DD-RSH-CAM gives BeZn4S4Se (space group R3m, #160) a calculated band gap of 3.60 eV. HISS+SOC gives Cu2In2STeSe2 (space group C2) a calculated band gap of 1.36 eV. vdW-DF-cx predicts that PdNiIn2 (space group P4/mmm, #123) has a calculated band gap of 0.00 eV. B1WC gives MoSTe (space group R3m, #160) (+2% biaxial strain in the (0001) plane, other dimensions held) a calculated band gap of 1.01 eV.